Simulation summary

r²SCAN+rVV10 with HSE06 band edges gives P213 CoSi(100) on F-43m ZnSe(110) (remark: this method failed a lab check: a barrier's change between two metals on one substrate) an n-type Schottky barrier height of 1.06 eV and a p-type Schottky barrier height of 1.29 eV. r²SCAN gives Ge in place of Si at the interface of TiSi(001) on Si(111) (1.95×10¹⁴ per cm²) (remark: an idealized interface; this method failed its lab check) an electron Schottky barrier height of 0.23 eV and a Schottky barrier height to p-type material, φBp of 0.54 eV. r²SCAN with hybrid band edges predicts that the Al₀.₈Ga₀.₂O₁.₅–GaN interface (remark: a learned potential made the glass; this method failed a lab check: barrier for electrons) has a conduction-edge offset (Al₀.₈Ga₀.₂O₁.₅ minus GaN) of 2.123 eV. r²SCAN+rVV10 with HSE06 band edges predicts that Ta(100)/1L-h-BN has an n-type Schottky barrier height of 1.667 eV and a p-type Schottky barrier height of 3.954 eV. r²SCAN with HSE06 band edges gives an AuGa₂/Cd₂SeTe(001) Schottky junction (remark: this method failed a lab check: a barrier's change between two contacts on one III–V crystal; this method failed a lab check: a barrier's change between two nitrides or other such compounds on Si or Ge) an n-type Schottky barrier height of 0.07 eV and a p-type Schottky barrier height of 1.02 eV. r²SCAN with HSE06 band edges gives a NbS/4H-SiC(000-1) Schottky junction (remark: this method failed its lab check) an n-type Schottky barrier height of 1.64 eV and a p-type Schottky barrier height of 1.50 eV. r²SCAN+rVV10 with HSE06 band edges predicts that Ni(111) deposited on baddeleyite-type ZrO₂(−111) has an n-type Schottky barrier height of 1.68 eV. Experiment gives Ni on ZrO2 (cubic) a Schottky barrier for electrons of 2.04 eV (single crystal, (001) face, yttria-stabilised, about 0.5 monolayer Al at interface, from gap 5.80 eV minus hole barrier, XPS). r²SCAN+rVV10 with HSE06 band edges gives the orthorhombic VB(111)/trigonal CaMg₂As₂(10-11) interface (remark: this method failed a lab check: a barrier's change between two metals on one substrate) an n-type Schottky barrier height of 1.08 eV and a p-type Schottky barrier height of 0.76 eV.